Computed values

Crystal; Symmetry; System; Method; Result; measured
InCl; Cmcm; -; r2SCAN+rVV10; "theoretical density 4.44 g/cc; energy relative to the most stable decomposition products 7 meV per atom; cohesive energy of the solid 2.98 eV/atom"; "density = 4.18 g/cm³ (red, 298 K); InCl (P213): cohesive energy = 2.95 eV per atom"
CsCuHfS3; P21/m; -; r2SCAN meta-GGA; "theoretical density 5.27 g/cc; energy relative to the most stable decomposition products 10 meV per atom; cohesive energy of the solid 4.78 eV/atom"; -
LiAg2VS4; No. 82; -; r2SCAN+rVV10; "theoretical density 3.96 g/cc; energy relative to the most stable decomposition products 18 meV per atom; cohesive energy of the solid 3.87 eV/atom"; -
ThGa2; No. 191; spin-unpolarized; r2SCAN+rVV10; "theoretical density 9.37 g/cc; cohesive energy of the solid 4.88 eV/atom; N(E_F) 0.193 per eV per atom"; -
Ca2YNiGa3; No. 44; -; DFT (PBEsol); "theoretical density 4.77 g/cc; energy relative to the most stable decomposition products 47 meV per atom; N(E_F) 0.64 per eV per atom"; -
RuIr4Pd2Hg3Ga6; No. 47; -; r2SCAN meta-GGA; "theoretical density 13.99 g/cc; energy relative to the most stable decomposition products 35 meV per atom; cohesive energy of the solid 4.22 eV/atom; N(E_F) 0.23 per eV per atom"; -
Y2MgO2Se2; No. 166; -; r2SCAN+rVV10; "theoretical density 5.17 g/cc; energy relative to the most stable decomposition products -2 meV per atom; cohesive energy of the solid 5.99 eV/atom"; -
ZrRuIr2; No. 123; -; r2SCAN meta-GGA; "theoretical density 15.55 g/cc; energy relative to the most stable decomposition products 50 meV per atom; cohesive energy of the solid 7.16 eV/atom; N(E_F) 1.02 per eV per atom"; -
Ga15TiSn7IrO40; P1; -; r2SCANh; theoretical density 6.03 g/cc; -
Cu2HgAl2Te5; No. 21; -; r2SCAN+rVV10; "theoretical density 5.96 g/cc; energy relative to the most stable decomposition products 7 meV per atom; cohesive energy of the solid 3.24 eV/atom"; -
W3B2; No. 127; -; r2SCAN meta-GGA; "theoretical density 16.58 g/cc; energy relative to the most stable decomposition products 34 meV per atom; cohesive energy of the solid 7.53 eV/atom; N(E_F) 0.40 per eV per atom"; -
Y2GaIrW2O12; No. 4; -; r2SCAN meta-GGA; "theoretical density 7.94 g/cc; energy relative to the most stable decomposition products 37 meV per atom; cohesive energy of the solid 6.34 eV/atom"; -